First-principles data

## vacuum-separated ZrO2 (110) slab containing 8 cation planes and constructed from the non-centrosymmetric orthorhombic structure (space group Pca2_1), polar axis c, with 3 HF taken up on each face per 37 Å² cell
r²SCAN+rVV10 results
remark: not checked against measurements; sensitive to the arrangement of H
magnitude of the difference between its faces' vacuum levels: 0.00 eV
change in ionisation energy from the bare film (from the bulk band edge, mean of both faces): 1.76 eV

## unsupported (0001) slab of corundum-type α-Ga2O3 (space group R-3c) containing 6 cation layers, indexed on a 5.0 × 5.0 × 13.4 Å cell, with 1 HF taken up on each face per 22 Å² cell
r²SCAN on r²SCAN+rVV10 geometries results
remark: not checked against measurements; sensitive to the arrangement of H
magnitude of the difference between its faces' vacuum levels: 0.00 eV

## freestanding (001)-oriented tetragonal HfO2 (P42/nmc) thin film with a thickness of 6 cation layers, indexed on a 3.6 × 3.6 × 5.2 Å cell, with 2 HF taken up on each face per 25 Å² cell
HSE06 on r²SCAN+rVV10 geometries results
remark: not checked against measurements; it may have no barrier to the lower form; sensitive to the arrangement of H; only metastable
magnitude of the difference between its faces' vacuum levels: 0.02 eV
change in ionisation energy from the bare film (from the bulk band edge, mean of both faces): -0.36 eV

## a free-standing (-101) film of 8 cation layers cut from monoclinic (P21/c) Hf0.5Zr0.5O2, Hf and Zr in alternate planes, with 3 HF taken up on each face per 35 Å² cell
PBEsol on r²SCAN+rVV10 geometries results
remark: not checked against measurements; sensitive to the arrangement of H
magnitude of the difference between its faces' vacuum levels: 0.00 eV